First-principles data

According to HSE06, Mg2GeSiN4 in I-42m, no. 121 has a total magnetic moment per atom of 0.00 μB per atom.
According to r²SCAN+rVV10, CaCu5-type LaNi5 has a total magnetic moment per atom of 0.29 μB per atom.
At the r²SCAN level, AlSbO3 in R3m, no. 160 shows a total magnetic moment per atom of 0.00 μB per atom.
At the r²SCAN+rVV10 level, ZnCN2 in R-3m shows a total magnetic moment per atom of 0.00 μB per atom.
At the r²SCAN+U+rVV10 level, PdSc4O8 in Cmmm, no. 65 shows a total magnetic moment per atom of 0.00 μB per atom.
At the r²SCAN level, MgAl2Se2S2 in R-3m, no. 166 shows a total magnetic moment per atom of 0.00 μB per atom.
According to r²SCAN, La7LuNb24O72 in Cm, no. 8 has a total magnetic moment per atom of 0.00 μB per atom.
According to r²SCAN, La2Zn6Si3 in P-62m, no. 189 has a total magnetic moment per atom of 0.00 μB per atom.
According to r²SCAN, Ni3Ir2 in C2/m (remark: the magnetic order is undecided) has a total magnetic moment per atom of 0.18 μB per atom.
According to HSE06, Be2PH in Pm, no. 6 has a total magnetic moment per atom of 0.00 μB per atom.
According to r²SCAN, Ba3Al2Si2 in Immm has a total magnetic moment per atom of 0.00 μB per atom.
According to r²SCAN, Gd3In5O12 in Ia-3d (remark: the magnetic order is undecided) has a total magnetic moment per atom of 1.05 μB per atom.
According to r²SCAN+rVV10, MgNbBr6 in P-31c has a total magnetic moment per atom of 0.12 μB per atom.
At the r²SCAN level, Sr2Fe2OSe2F2 in I4/mmm, no. 139 shows a total magnetic moment per atom of 0.00 μB per atom.
At the r²SCAN+rVV10 level, La2Te2S in Cmc21, no. 36 shows a total magnetic moment per atom of 0.00 μB per atom.
At the r²SCAN level, Ba3SmIr2O9 in P63/mmc, no. 194 (remark: 4f moments left out) shows a total magnetic moment per atom of 0.00 μB per atom.